According to GFN1-xTB (tight binding), Ga4Al3As7 (space group #8) (ordering with Cm symmetry, 52% of pairs unlike) has an energy relative to the Cm order with 48% unlike pairs of -1.308 meV/atom.